Computed values

r2SCAN meta-GGA gives Ag interstitial in amorphous SiOCN with an H content of 11% (ground-state site in each structural model, averaged over models) (remark: not checked against measurements; the glass is a bond-switching model) a (-/+) thermodynamic transition level above the valence band edge of 2.48 eV.
r2SCAN meta-GGA predicts that a substitutional calcium impurity at the ruthenium site in RuAl (space group Pm-3m, No. 221) (remark: not checked against measurements) has a heat of solution of calcium (references: bulk Ca and bulk Ru) of 2.41 eV.